Calculated properties

Q: What does PBEsol give for BiSe (bismuth monoselenide) in #14 (remark: doubtful: it includes the strain energy of another functional's geometry)?
A: The energy per atom referenced to the P-3m1 structure is 131.5 meV atom⁻¹.

Q: What does revTPSS give for SiSn in F-43m (remark: doubtful: it includes the strain energy of another functional's geometry)?
A: The energy per atom referenced to the P-3m1 structure is -83.47 meV atom⁻¹.